Simulation summary

## Mg3Sn (P63/mmc), (0001) surface, 10.4 Å film
DFT-PBEsol results
average distance from each atom to its closest neighbor: 3.094 Å
z_max − z_min of the slab's atomic positions: 7.814 Å
shortest interatomic contact: 3.083 Å

## NiAl (nickel monoaluminide) (C2/m), (100) surface plane, 10.7 Å thick
DFT (r2SCAN) results
average distance from each atom to its closest neighbor: 2.422 Å
z_max − z_min of the slab's atomic positions: 9.042 Å
shortest interatomic contact: 2.383 Å